{"formula": "δ′-Ti2N (110) surface", "case": "4.4 Å film", "xc": "PET-MAD-S 1.6 (machine-learned potential)", "E_surf [J/m^2]": 3.02}
{"formula": "WN (10-10) surface", "sg": "P63mc, hexagonal", "case": "5.0 Å film", "measured": "WN (phase not stated): work function = 5 eV (capacitor top electrode material)", "xc": "r²SCAN", "remark": "doubtful: the cells may differ in a second way, such as a distortion that only some of them made, so their differences needn't come from the stated change", "work function Φ [eV]": 4.89}
{"formula": "Cd3Hg2S4Se", "sg": "Cm, monoclinic", "xc": "GGA-PBE", "unit cell dimension a [Å]": 7.360, "b [Å]": 4.249, "c [Å]": 17.49}
{"formula": "3C-SiC", "sg": "F-43m, cubic", "case": "neutral antisite carbon on the silicon sublattice, 54-atom cell, C-rich", "xc": "GGA-PBE", "E_f [eV]": 3.11}